{"compound": "4-atom Ru cluster on bare β-Si3N4(0001)", "system": "not reacted with the substrate", "method": "r²SCAN+rVV10", "remark": "this method missed its lab check; the surface is metastable, as it has a lower form", "energy of the heaped or upright form less the flat-lying form [eV]": 0.61}
{"compound": "a 4-atom Mo cluster on monolayer h-BN", "system": "unreacted with the surface", "method": "HSE06+D3(BJ)//r²SCAN+rVV10", "remark": "the same calculation in r2SCAN+rVV10 missed its lab check; the flat form isn't level", "energy of the heaped or upright form less the flat-lying form [eV]": -0.57}
{"compound": "4-atom copper cluster adsorbed on the (2×1)-reconstructed Si(100) surface passivated by one OH and one H per dimer, with all OH aligned on one side of the row", "system": "not reacted with the substrate", "method": "DFT (PBEsol)", "remark": "the same calculation in r2SCAN+rVV10 missed its lab check; an atom lies within the surface; may include a change of the surface itself; rests on an intact structure that is metastable against reacting with the surface; the flat form isn't level", "energy of the heaped or upright form less the flat-lying form [eV]": -0.10}
{"compound": "4-atom Ir cluster on TiN(111), with a full layer of O in the places of the next N, and H on one O in three", "system": "not reacted with the substrate", "method": "DFT (PBEsol)", "remark": "the same calculation in r2SCAN+rVV10 missed its lab check; a larger cell may hold a lower, longer shape; rests on an intact structure that is metastable against reacting with the surface; an idealized termination; the flat form isn't level", "energy of the heaped or upright form less the flat-lying form [eV]": -0.92}
{"compound": "cluster of 4 Ni atoms on Cu(111)", "system": "not reacted with the substrate", "method": "r²SCAN+rVV10", "remark": "this method missed its lab check", "energy of the heaped or upright form less the flat-lying form [eV]": 0.42}
{"compound": "Au_5 on θ-TaN(0001) terminated by 1 ML NH at the next N sites", "system": "not reacted with the substrate", "method": "RPBE", "remark": "the same calculation in r2SCAN+rVV10 missed its lab check; a larger cell may hold a lower, longer shape; the program warned about an electronic state; an idealized termination", "energy of the heaped or upright form less the flat-lying form [eV]": 0.50}
{"compound": "cluster of 5 Pd atoms on Ta(110)", "system": "not reacted with the substrate", "method": "r²SCAN+rVV10", "remark": "this method missed its lab check", "energy of the heaped or upright form less the flat-lying form [eV]": 2.64}
{"compound": "6-atom palladium nucleus on the clean monoclinic HfO2(-111) surface", "system": "not reacted with the substrate", "method": "rev-vdW-DF2", "remark": "the same calculation in r2SCAN+rVV10 missed its lab check; rests on an intact structure that is metastable against reacting with the surface", "energy of the heaped or upright form less the flat-lying form [eV]": -0.57}
{"compound": "cluster of 6 Ag atoms on Ti(0001)", "system": "not reacted with the substrate", "method": "RPBE", "remark": "the same calculation in r2SCAN+rVV10 missed its lab check; a larger cell may hold a lower, longer shape; the slab's magnetism may be an artefact", "energy of the heaped or upright form less the flat-lying form [eV]": 0.98}
{"compound": "In4 cluster on freestanding monolayer MoS2 with one in 16 top S atoms missing", "system": "not reacted with the substrate", "method": "r²SCAN+rVV10", "remark": "this method missed its lab check; the flat form isn't level", "energy of the heaped or upright form less the flat-lying form [eV]": 0.40}
{"compound": "4-atom ruthenium cluster on the α-cristobalite SiO2(101) surface functionalized with 4.9 NH2 groups per nm²", "system": "not reacted with the substrate", "method": "HSE06+D3(BJ)//r²SCAN+rVV10", "remark": "the same calculation in r2SCAN+rVV10 missed its lab check; may include a change of the surface itself; the surface is metastable, as it has a lower form; the flat form isn't level", "energy of the heaped or upright form less the flat-lying form [eV]": 0.08}
{"compound": "a 5-atom Co cluster on bare β-Mo2N(001)", "system": "unreacted with the surface", "method": "DFT (PBEsol)", "remark": "the same calculation in r2SCAN+rVV10 missed its lab check; rests on an intact structure that is metastable against reacting with the surface", "energy of the heaped or upright form less the flat-lying form [eV]": 0.10}
{"compound": "a 2-atom Au cluster on bare GaN(10-10)", "system": "unreacted with the surface", "method": "r²SCAN+rVV10", "remark": "this method missed its lab check", "energy of the heaped or upright form less the flat-lying form [eV]": 0.84}
{"compound": "a 6-atom Sb cluster on bare tetragonal W2N(001), of the β-Mo2N type", "system": "unreacted with the surface", "method": "DFT (PBEsol)", "remark": "the same calculation in r2SCAN+rVV10 missed its lab check; the surface is metastable, as it has a lower form", "energy of the heaped or upright form less the flat-lying form [eV]": 2.08}
{"compound": "Sn_4 cluster on Ru(0001) with a 1/4 ML (2×2) O overlayer in hcp hollow sites", "system": "not reacted with the substrate", "method": "RPBE", "remark": "the same calculation in r2SCAN+rVV10 missed its lab check", "energy of the heaped or upright form less the flat-lying form [eV]": 0.42}
{"compound": "cluster of 4 Ta atoms on a WS2 monolayer", "system": "not reacted with the substrate", "method": "DFT (PBEsol)", "remark": "the same calculation in r2SCAN+rVV10 missed its lab check; rests on an intact structure that is metastable against reacting with the surface", "energy of the heaped or upright form less the flat-lying form [eV]": -1.58}
{"compound": "cluster of 2 Ir atoms on a WSe2 monolayer", "system": "not reacted with the substrate", "method": "HSE06+D3(BJ)//r²SCAN+rVV10", "remark": "the same calculation in r2SCAN+rVV10 missed its lab check; rests on an intact structure that is metastable against reacting with the surface; its magnetic state differs between methods; the flat form isn't level", "energy of the heaped or upright form less the flat-lying form [eV]": -0.06}
{"compound": "cluster of 6 ruthenium atoms on the otherwise adsorbate-free (110) face of rutile TiO2", "system": "not reacted with the substrate", "method": "HSE06+D3(BJ)//r²SCAN+rVV10", "remark": "the same calculation in r2SCAN+rVV10 missed its lab check; the program warned about an electronic state; depends on the slab's thickness; the flat form isn't level", "energy of the heaped or upright form less the flat-lying form [eV]": -1.55}
{"compound": "a 6-atom Pt cluster on bare AlN(10-10)", "system": "unreacted with the surface", "method": "r²SCAN+rVV10", "remark": "this method missed its lab check; a larger cell may hold a lower, longer shape", "energy of the heaped or upright form less the flat-lying form [eV]": 0.13}
{"compound": "a 6-atom Re cluster on W(110)", "system": "unreacted with the surface", "method": "r²SCAN+rVV10", "remark": "this method missed its lab check", "energy of the heaped or upright form less the flat-lying form [eV]": 1.45}
{"compound": "Re_5 on graphene", "system": "not reacted with the substrate", "method": "r²SCAN+rVV10", "remark": "this method missed its lab check", "energy of the heaped or upright form less the flat-lying form [eV]": -2.20}
{"compound": "4-atom Ag cluster on the hydroxylated α-Al2O3(0001) surface (bridging OH density 15.3 nm⁻²)", "system": "not reacted with the substrate", "method": "rev-vdW-DF2", "remark": "the same calculation in r2SCAN+rVV10 missed its lab check; the flat form isn't level", "energy of the heaped or upright form less the flat-lying form [eV]": -0.18}
{"compound": "cluster of 2 Sn atoms on Co(0001)", "system": "not reacted with the substrate", "method": "r²SCAN+rVV10", "remark": "this method missed its lab check", "energy of the heaped or upright form less the flat-lying form [eV]": 2.46}
{"compound": "a 6-atom Mo cluster on Ir(111)", "system": "unreacted with the surface", "method": "r²SCAN+rVV10", "remark": "this method missed its lab check", "energy of the heaped or upright form less the flat-lying form [eV]": 0.83}